Calculated properties

## pyrochlore manganese pyroantimonate
r²SCAN results
remark: not the ground state
largest local magnetic moment (spin contribution): 4.469 μB

## monoclinic CrClBr$_{2}$ (C2/m, #12), 2D sheet, 2 monolayers
HSE results
largest local magnetic moment (spin contribution): 2.822 μB

## triclinic Cd$_{2}$CuP$_{2}$O$_{8}$(001) surface (P-1, #2), 6.5 Å thick film
rVV10+U+SOC results
largest local magnetic moment (spin contribution): 0.709 μB
maximum absolute m$_{orb}$ over all atomic sites: 0.102 μB

## monoclinic H$_{2}$MnP$_{2}$O$_{7}$ (C2/c, #15)
LDA+U results
largest local magnetic moment (spin contribution): 4.644 μB